Computed values

At the r2SCAN with spin–orbit coupling level, ordered Rb0.5K0.25Na0.25Cl [Imma] shows a spin splitting of the valence band of 0.00 meV, a VB spin-splitting coefficient α of 0.00 eV Å, a magnitude of the conduction-band spin splitting of 0.00 meV and a conduction-band spin-splitting coefficient α of 0.00 eV Å.